{"compound": "Si–N bond scission in SiF3-NHSi(CH3)3, a molecular model of SiCN, via acidic hydrolysis with H3O⁺ in water", "system": "3 extra explicit H2O, [etchant] = 1 M, associative pathway", "method": "B3LYP-D4/C-PCM", "remark": "this method missed its lab check; probably too high, as the hydronium must stay beside the bond; ωB97M-V's Si-N barriers are far below those from measured etch rates", "Gibbs energy change at 25 °C on going from the structure at the foot of the ωB97M-V barrier to the one at its top [kJ mol⁻¹]": 50.9}
{"compound": "wet-etch step in which aqueous H3O⁺ cleaves the Si-Si bond of the Si cluster model SiF3-SiH3 by acid hydrolysis", "system": "3 extra explicit H2O, [etchant] = 1 M, associative pathway", "method": "B3LYP-D4/C-PCM", "remark": "this method missed its lab check; probably too high, as the hydronium must stay beside the bond", "Gibbs energy change at 25 °C on going from the structure at the foot of the ωB97M-V barrier to the one at its top [kJ mol⁻¹]": 183.2}
{"compound": "the aqueous oxidation of the Ge-H bond of Ge(SiH3)2(OH)-H (a cluster model of SiGe) by H2O2", "system": "3 further explicit waters, etchant at 1 mol/L, multistep oxidation", "method": "B3LYP-D4/C-PCM", "remark": "this method missed its lab check; ωB97M-V's barriers for Ge and SiGe are far above those from measured etch rates", "Gibbs energy change at 25 °C on going from the structure at the foot of the ωB97M-V barrier to the one at its top [kJ mol⁻¹]": 139.3}
{"compound": "H2O2/HF-mediated oxidation of the Ge-Ge bond of GeH2(OH)-GeH3 (cluster model for Ge) in water", "system": "multi-step oxidation pathway, 3 extra explicit waters, 1 mol L⁻¹ pre-associated etchant", "method": "B3LYP-D4/C-PCM", "remark": "this method missed its lab check; ωB97M-V's barriers for Ge and SiGe are far above those from measured etch rates", "Gibbs energy change at 25 °C on going from the structure at the foot of the ωB97M-V barrier to the one at its top [kJ mol⁻¹]": 98.0}